{"formula": "glassy CaMgSi2O6", "case": "reaction Mg-O + NH3 → Mg-NH2 + H-O of one molecule with one Mg-O bond, at one 1.99 Å bond picked as typical, with the attacked Mg bonded to 5 O, and the leaving O to 1 Si, 1 Mg and 1 Ca at angles of 101° and 114° to the bond, in the product", "xc": "r2SCAN+rVV10", "remark": "a learned potential made the glass; other bonds change too; the product is barely a minimum", "distance from the attacked Mg to the leaving O [Å]": 2.89, "distance from the attacked Mg to the molecule's N [Å]": 2.06, "distance from the molecule's N to the transferred H [Å]": 1.79, "distance from the leaving O to the transferred H [Å]": 1.01}